First-principles data

Compound & Symmetry & Method & Result \\
\hline
VP3O9 & P212121 & r2SCAN+U shifted to the HSE06 gap & refractive index at 589 nm (along a) 1.67; refractive index at 589 nm (along b) 1.69; refractive index at 589 nm (along c) 1.66 \\
β-Al3Dy & - & r2SCAN meta-GGA & resistivity times mean free path along worst axis 23.1 ×10⁻¹⁶ Ω m² \\